## rock-salt ScN in Fm3̄m, cubic
optB88-vdW results
formation energy: -2.3 eV atom⁻¹
observed: formation enthalpy -284.5 kJ/mol, or -1.474 eV/atom (single crystal, 298 K)

## BaSrHfPbO6 in F-43m
SCAN results
formation energy: -2.8 eV atom⁻¹

## GaTe, sheet
MACE-MPA-0 (machine-learned potential) results
formation energy: -0.4 eV atom⁻¹

## VIrSi₂ in Pmc2₁, orthorhombic
MACE-MPA-0 (machine-learned potential) results
formation energy: -0.4 eV atom⁻¹

## ordered PbZr₀.₅Ti₀.₅O₃ in I4mm, tetragonal
PW91 results
remark: doubtful: it includes the strain energy of another functional's geometry
formation energy: -2.5 eV atom⁻¹

## Ba2HfZrO6 in P4/mmm
SevenNet-0 (machine-learned potential) results
formation energy: -3.3 eV atom⁻¹

## ordered W₀.₅Mo₀.₅Te₂ in P3̄m1, trigonal
LDA results
remark: doubtful: it includes the strain energy of another functional's geometry
formation energy: -0.2 eV atom⁻¹

## Pr₃Fe₈B₆ in Fmmm, orthorhombic
PBE results
formation energy: -0.3 eV atom⁻¹

## WCoGe in P6̄2m, hexagonal
LDA results
remark: doubtful: it includes the strain energy of another functional's geometry
formation energy: 0.0 eV atom⁻¹

## LiNbS₂ in P6̄m2, hexagonal
LDA results
remark: doubtful: it includes the strain energy of another functional's geometry
formation energy: -1.2 eV atom⁻¹

## HfTi3O8 in P2
PBEsol results
formation energy: -3.3 eV atom⁻¹

## Cr₃VSi₄ in R3, rhombohedral
PBEsol results
formation energy: -0.4 eV atom⁻¹